With r2SCAN with half a core hole, we obtain for the O atom (of those within 4 Å) whose 1s level changes most at an O vacancy (charge +2) in non-crystalline In2O3 (remark: such values missed their lab check; a learned potential made the glass; some sites aren't minima in HSE06; some sites include a lasting rearrangement of the glass) a shift in the O K-edge absorption threshold from that of the same atom with no defect, average of 29 sites of -0.21 eV, a minimum signed shift among 29 sites of the O K-edge NEXAFS onset from that of the same atom in the defect-free cell of -0.86 eV, an O K-edge absorption onset shift relative to the same atom without the defect, maximum over 29 sites of 0.31 eV, a 1σ scatter of the energy shift of the O K-edge XAS onset over 29 sites of 0.32 eV, a mean change in the O K-edge absorption threshold of each atom on introducing the defect, over the 17 O atoms bonded to 3 In of -0.20 eV and a mean change in the O K-edge absorption threshold of each atom on introducing the defect, over the 11 O atoms bonded to 4 In of -0.26 eV.
With RPBE + harmonic transition-state theory on rescaled r2SCAN geometries and vibrations, we obtain for Cl interstitial migration in iridium oxide (P42/mnm) (in its stable configuration Cl displaces O and occupies its site, along [001], where diffusion is fastest, HCl and H2 partial pressures of 1 bar each, dilute limit assumed, compound formation neglected) (remark: not checked against measurements; one saddle of the network is mostly a move of host atoms, with an assumed prefactor; an unconverged hop may be higher; a lower path may have been missed; reaching this path from the most stable site may cost more) a log10 permeability in atoms/(m·s) at 100 °C of -89.1, a log10 permeability in atoms/(m·s) at 400 °C of -41.9 and a log10 permeability in atoms/(m·s) at 800 °C of -19.9.